We ran r²SCAN on a pair made of phosphorus incorporated on the tellurium sublattice and a hydrogen interstitial defect in cubic CdTe (charge 0, atom: P with 1 H at 1.43 Å and 3 Cd at 2.54 Å, part of the defect) and found that its ground-state partial charge on phosphorus from Bader analysis is -0.08 e.
When the etch step (*Si)2(*SiH)Si(NH2) + HBr(g) → (*Si)(*SiH)SiBr(NH2) + *SiH (HBr breaking the Si-Si back bond) on Si(100)-(2×1) saturated with coadsorbed NH₂ and H (one of each per dimer, NH₂ in a same-side arrangement along the row) (periodic slab with a lateral area of 1.18 nm²) is calculated with rev-vdW-DF2//r²SCAN+rVV10 (remark: not checked against measurements), the reaction energy from separated reactants to product at the most favorable site found is -0.42 eV.
When ruthenium cluster (n = 2) on a bare monoclinic-phase WO₃(001) substrate (unreacted adsorbed state) is calculated with HSE06+D3(BJ)//r²SCAN+rVV10 (remark: the same calculation in r2SCAN+rVV10 missed its lab check; an atom lies within the surface; may include a change of the surface itself), the energy of the non-flat (heaped or upright) geometry referenced to the flat-lying geometry is 0.56 eV.
When a Ga atom (bonded to 4 O; 3.74 Å from the defect) at an O vacancy (charge 0; the missing O was bonded to 3 In and 1 Ga; nearest metals In at 1.8 Å, In at 2.0 Å, Ga at 2.1 Å, In at 2.7 Å and Ga at 3.7 Å) in a-InGaO (In:Ga = 3:1) is calculated with LAK on r²SCAN geometries (remark: such values missed their lab check; a learned potential made the glass; it may ionize in a larger cell), the ⁷¹Ga quadrupole coupling C_Q (eQV_zz/h) is 22.7 MHz.
When a pair made of magnesium incorporated on the hafnium sublattice and silicon incorporated on the hafnium sublattice in polar orthorhombic HfO₂ (#29) (charge -3, spin 1/2, about C1 symmetry, nucleus: O with 1 Si at 1.68 Å and 2 Hf at 2.17 to 2.21 Å, 1.68 Å from the atom with the most spin) is calculated with DD-PBE0 on HSE06 geometries (remark: the electron may be partly the host's own; the sign means little, as η is near 1), the oxygen-17 quadrupole coupling constant (QCC) is 3.09 MHz.
We ran r²SCAN on an O atom (bonded to 1 Ga and 3 Zn; 2.68 Å from the defect) at an O vacancy holding one H (charge +1; as H on metal; the missing O was bonded to 4 Zn; nearest metals Zn at 1.7 Å, Zn at 2.0 Å, Zn at 2.2 Å, Zn at 2.7 Å and Zn at 3.2 Å) in a-GaZnO (Ga:Zn = 1:2) (remark: not checked against measurements; a learned potential made the glass; without the cell's charged background, about 0.2 eV higher per unit of positive charge; with the core hole its sign may differ) and found that its O 1s XPS binding energy shift (initial-state approximation) referenced to the mean of all O sites in the defect-free film is 0.45 eV and its O 1s binding energy shift in the initial-state approximation, relative to the same atom without the defect is 0.01 eV.
We ran HSE06 on r²SCAN geometries on an O atom (neighbours Ga at 1.89 Å (which has 4 O), Ga at 1.89 Å (4 O), In at 2.27 Å (5 O), In at 2.28 Å (6 O); 2.49 Å from the defect) at an O vacancy (charge +2; the missing O was bonded to 3 In and 1 Ga; nearest metals Ga at 2.3 Å, In at 2.6 Å, In at 2.6 Å, In at 2.6 Å and Zn at 2.7 Å) in In-Ga-Zn oxide (amorphous, 4:1:1 metal atomic ratio) (remark: such values missed their lab check; a learned potential made the glass) and found that its C_Q(¹⁷O) is 2.10 MHz and its ηQ is 0.78.
When BAs (F-43m) with 3.12% of the B atoms replaced by C (1.1×10²¹ cm⁻³) (periodic dopants in charge state q = 0, undoped lattice parameters from r2SCAN, w/o SOC) is calculated with LAK on r²SCAN geometries (remark: not checked against measurements; one dopant per cell can't show mixed charge states), the ratio of free-electron concentration to dopant concentration is 1.
We ran LC-ωPBE-D3(BJ)/SMD//B3LYP-D4 on scission of the Si-O bond of Si(CH₂Cl)(CH₃)₂-OSiH₃ by water in aqueous medium, with Si(CH₂Cl)(CH₃)₂-OSiH₃ a cluster model of a silylated oxide or low-k film (extra explicit H2O: 3, medium: pure water, path: associative, not the lowest found) (remark: this method missed its lab check) and found that its maximum Gibbs energy rise from the reactants or any minimum to a later transition state at 25 °C is 138.8 kJ mol⁻¹.
We ran RPBE on substitutional Ni on Si sites at the (114)[1-10] symmetric tilt grain boundary of C11b-WSi₂ (one solute per 0.82 nm² of boundary area) (remark: not checked against measurements; the fracture surfaces are metastable) and found that its effect of solute on work of separation, per solute atom, Rice-Wang (positive = cohesion-enhancing, negative = embrittling), without solute rearrangement to other surface sites is 1.47 eV.
When ZrO₂:Ca,Ta (6.25 and 12.5 cat%, respectively) in the monoclinic P21/c phase (zero pressure, one Zr₂₆Ta₄Ca₂O₆₄ SQS) is calculated with r²SCAN+rVV10, the mean Z* of Ta is 6.20 e, the mean Z* of Zr is 5.32 e, the mean Z* of Ca is 2.56 e and the mean Z* of O is -2.63 e.
We ran rev-vdW-DF2 on Al(CH₃)Cl on Al/Rh-terminated RhAl(110) with 5.9 preadsorbed Al(CH₃) per nm² (simulation cell of 1.01 nm² in the surface plane) and found that its shortest interfacial Al–Rh bond, adsorbate Al to surface Rh is 2.54 Å, its nearest-neighbor distance from adsorbate Al to surface Al is 2.96 Å, its length of the Al–C bond in the adsorbed state is 1.99 Å, its length of the C–H bond in the adsorbed state is 1.10 Å and its length of the Al–Cl bond in the adsorbed state is 2.26 Å.